1. Ni2LaCaAs2 (P-3m1): PBEsol lowest zone-center optical phonon frequency (negative if imaginary) 74.97 cm⁻¹
2. TiScNO2 (I2_12_12_1): MACE-MPA-0+D3(BJ) (machine-learned potential) lowest zone-center optical phonon frequency (negative if imaginary) -130.1 cm⁻¹
3. PtLi2K2O4 (C2/m), +0.5% axial strain in the [001] direction: HSE06 lowest zone-center optical phonon frequency (negative if imaginary) 85.60 cm⁻¹
4. InMnV (I4mm): HSE06 lowest zone-center optical phonon frequency (negative if imaginary) 159.1 cm⁻¹
5. AuTaTi (P4/nmm): PBEsol lowest zone-center optical phonon frequency (negative if imaginary) 74.79 cm⁻¹, phonon resistivity ρph perpendicular to c at T = 300 K 22.32 uOhm cm, phonon-limited resistivity along the c axis at 300 K 42.60 uOhm cm, λep 0.517, conduction-electron mean free path at 300 K 4.034 nm
6. Ba3Sr3As2PBr3 (Cm), +1.2% biaxial strain in the (010) plane: r2SCAN lowest zone-center optical phonon frequency (negative if imaginary) 56.40 cm⁻¹, ⟨ε∞⟩ 5.075, long-wavelength refractive index n∞ averaged over polarisation directions 2.253
7. InBaN (P4/nmm): PET-MAD-S 1.6 (machine-learned potential) lowest zone-center optical phonon frequency (negative if imaginary) 56.08 cm⁻¹
8. HfS3 (P2_1/m), +3% axial strain in the [100] direction: LDA lowest zone-center optical phonon frequency (negative if imaginary) 71.69 cm⁻¹
9. ZnAuYLa (F-43m): SOGGA lowest zone-center optical phonon frequency (negative if imaginary) 61.69 cm⁻¹
10. InCuSe2 (Pm), under 0.5 GPa pressure: PET-OMAD-S+D3(BJ) (machine-learned potential) lowest zone-center optical phonon frequency (negative if imaginary) 86.50 cm⁻¹
11. CuNiCa2 (Amm2): MACE-MPA-0 (machine-learned potential) lowest zone-center optical phonon frequency (negative if imaginary) 115.1 cm⁻¹
12. Sc3Ru2Ir (P4/mmm): PBEsol lowest zone-center optical phonon frequency (negative if imaginary) 83.02 cm⁻¹, phonon resistivity ρph perpendicular to c at T = 300 K 5.874 uOhm cm, phonon-limited resistivity along the c axis at 300 K 5.475 uOhm cm, λep 0.243, conduction-electron mean free path at 300 K 16.39 nm
13. VCuCdO4 (Cm): PBEsol (remark: doubtful) lowest zone-center optical phonon frequency (negative if imaginary) -174.0 cm⁻¹
14. rutile VO2 (P4_2/mnm): PBEsol lowest zone-center optical phonon frequency (negative if imaginary) -245.7 cm⁻¹
15. Ga8PAs7 (R3m): r2SCAN lowest zone-center optical phonon frequency (negative if imaginary) 33.51 cm⁻¹, lattice thermal conductivity at 300 K, averaged over x, y and z 32.48 W/mK, phonon thermal conductivity κph in the plane normal to c at 300 K 35.40 W/mK, c-axis component of the lattice thermal conductivity tensor at 300 K 26.64 W/mK, lattice thermal conductivity (κxx + κyy + κzz)/3 at 300 K with one isotope per element 33.20 W/mK
16. SrBaPH (P6_3mc): r2SCAN lowest zone-center optical phonon frequency (negative if imaginary) 55.66 cm⁻¹, ⟨ε∞⟩ 5.580, long-wavelength refractive index n∞ averaged over polarisation directions 2.362, optical anisotropy Δn (ne − no) 0.028
17. Sc2HfN2 (R-3m): BEEF-vdW lowest zone-center optical phonon frequency (negative if imaginary) 154.1 cm⁻¹
18. Al6GaCuLa2 (P4mm): PET-OMat-S (machine-learned potential) lowest zone-center optical phonon frequency (negative if imaginary) 71.68 cm⁻¹
19. AgH (P6_3/mmc): r2SCAN lowest zone-center optical phonon frequency (negative if imaginary) -1136 cm⁻¹
20. Al2CdSeTe3 (P1), lattice fixed to that of ZnAl2SeTe3: PBEsol lowest zone-center optical phonon frequency (negative if imaginary) 51.42 cm⁻¹
21. Pb3P4 (P-43m): PET-OMAD-S (machine-learned potential) lowest zone-center optical phonon frequency (negative if imaginary) 45.86 cm⁻¹
22. Ni4PdCo (P3m1), +2.4% strain along [11-20], no Poisson relaxation: PET-OMat-S (machine-learned potential) lowest zone-center optical phonon frequency (negative if imaginary) 62.24 cm⁻¹
23. WTaCSe2 (P3m1): HSE06+D3(BJ) lowest zone-center optical phonon frequency (negative if imaginary) 114.7 cm⁻¹
24. CdTlAsSe (R3m): PET-OMat-S+D3(BJ) (machine-learned potential) lowest zone-center optical phonon frequency (negative if imaginary) 26.63 cm⁻¹
25. SnRhZrLi (F-43m): BEEF-vdW lowest zone-center optical phonon frequency (negative if imaginary) 164.7 cm⁻¹
26. TlGeGaF6 (P3): PBEsol lowest zone-center optical phonon frequency (negative if imaginary) 49.53 cm⁻¹, ⟨ε∞⟩ 2.725, long-wavelength refractive index n∞ averaged over polarisation directions 1.651, optical anisotropy Δn (ne − no) -0.059
27. PdRb2O2 (Cmc2_1), lattice fixed to that of K2PdO2: PBEsol lowest zone-center optical phonon frequency (negative if imaginary) 21.18 cm⁻¹
28. In5GaP4Sb2 (C222): SG4 lowest zone-center optical phonon frequency (negative if imaginary) 39.08 cm⁻¹
29. In6As5Sb (Pmm2): PET-OMat-S+D3(BJ) (machine-learned potential) lowest zone-center optical phonon frequency (negative if imaginary) 33.08 cm⁻¹, lattice thermal conductivity at 300 K, averaged over x, y and z 9.686 W/mK, lattice thermal conductivity (κxx + κyy + κzz)/3 at 300 K with one isotope per element 9.704 W/mK
30. InCd2CuSe4 (Cm), +2% (010) biaxial strain, out-of-plane dimension fixed: SevenNet-0 (machine-learned potential) lowest zone-center optical phonon frequency (negative if imaginary) 35.33 cm⁻¹
31. A-type Y2O3 (P-3m1): r2SCAN lowest zone-center optical phonon frequency (negative if imaginary) 140.6 cm⁻¹, ⟨ε∞⟩ 4.110, long-wavelength refractive index n∞ averaged over polarisation directions 2.027, optical anisotropy Δn (ne − no) -0.051; vs experiment: Y2O3 (Ia-3): electronic permittivity = 3.64, refractive index = 1.9 (infrared material)
32. LaCuOTe (P4/nmm): r2SCAN lowest zone-center optical phonon frequency (negative if imaginary) 17.68 cm⁻¹, ⟨ε∞⟩ 8.004, long-wavelength refractive index n∞ averaged over polarisation directions 2.829